formula  system  theory  quadrupole coupling eQVzz/h of ⁷⁵As [MHz]  net spin on the atom (in its Voronoi cell) [electrons]
cubic GaAs  carbon interstitial defect (C_{i}), charge +1, spin 1/2, about C2v symmetry, nucleus: As with 4 Ga at 2.36 to 2.48 Å, 3.53 Å from the atom with the most spin, mean of 2 alike  PBEsol on HSE06 geometries  36.3  0.026